First-principles data

According to r2SCAN, a Ga atom (bonded to 5 O; 2.62 Å from the defect) at interstitial H (charge -1; as H on metal; nearest metals Ga at 1.6 Å, Zn at 2.0 Å, Ga at 2.6 Å, Zn at 3.1 Å and In at 3.2 Å) in InGaZnO4 in a low-density amorphous state at 5.53 g/cm³ (remark: not checked against measurements; a learned potential made the glass; usually not the lowest form at this charge; without the cell's charged background, about 0.2 eV higher per unit of positive charge; with the core hole its sign may differ) has an initial-state chemical shift of the Ga 1s binding energy from its mean in the defect-free film of 0.07 eV and a ΔE_B(Ga 1s, initial state) with respect to the same site in the defect-free cell of -0.01 eV.